{"formula": "SnS (tin monosulfide)", "sg": "P21/m", "case": "biaxially strained by +2% in the (001) plane, cell otherwise fixed", "xc": "rev-vdW-DF2", "average electron effective mass [m_0]": 0.22, "experiment": "unstrained SnS (Pnma): electron mass = 0.45 m_e (density-of-states, approximate)"}
{"formula": "CO2", "sg": "Pnma", "case": "at 1.5 GPa", "xc": "DFT (LDA)", "average electron effective mass [m_0]": 0.98}
{"formula": "C2H10N2Se5", "sg": "P21212", "xc": "rVV10", "average electron effective mass [m_0]": 1.35}
{"formula": "Pb3Hg2S3Te2", "sg": "I-4m2", "xc": "DFT-r2SCAN", "remark": "doubtful", "average electron effective mass [m_0]": 0.52}
{"formula": "ReLi2I6", "sg": "P-31m", "xc": "r2SCAN+rVV10", "remark": "not the ground state; doubtful", "average electron effective mass [m_0]": 1.10}
{"formula": "Al7PAs6", "sg": "R3m", "case": "biaxially strained by +1% in the (0001) plane", "xc": "DFT-r2SCAN", "average electron effective mass [m_0]": 0.33}
{"formula": "RbCuF6", "sg": "R-3m", "case": "on the lattice of RbAgF6", "xc": "DFT-PBEsol", "remark": "doubtful", "average electron effective mass [m_0]": 3.66}
{"formula": "Ag3ClI2", "sg": "Imm2", "xc": "DFT-PBEsol", "average electron effective mass [m_0]": 0.18}
{"formula": "SrMg2O3", "sg": "Immm", "xc": "DFT-PBEsol", "average electron effective mass [m_0]": 0.38}
{"formula": "GaB3NPAs2", "sg": "Cm", "xc": "DFT-PBEsol", "average electron effective mass [m_0]": 0.54}
{"formula": "In2Lu2SeS5", "sg": "Cm", "xc": "r2SCAN+D3(BJ)", "average electron effective mass [m_0]": 0.22}
{"formula": "C12H4F4Cl2O2", "sg": "P-1", "xc": "rVV10", "remark": "doubtful", "average electron effective mass [m_0]": 2.05}
{"formula": "Sr2AgO2I", "sg": "R-3m", "xc": "DFT-PBEsol", "average electron effective mass [m_0]": 0.54}
{"formula": "C4H2N4S4", "sg": "C2/c", "case": "P = 6 GPa", "xc": "HSE06+D3", "remark": "doubtful: two programs disagree under rVV10", "average electron effective mass [m_0]": 2.32}
{"formula": "C8H7ClO2Ru", "sg": "P-1", "case": "biaxially strained by +3% in the (001) plane", "xc": "r2SCAN+D3(BJ)", "remark": "doubtful", "average electron effective mass [m_0]": 2.97}
{"formula": "ScCuOSe", "sg": "R-3m", "xc": "DFT-r2SCAN", "average electron effective mass [m_0]": 1.26}